First-principles data

formula, symmetry, case, theory, magnetic moment [μB per atom]
TiCr2NbO8, #65, using the TiRu2NbO8 cell parameters, DFT (LDA), 0.4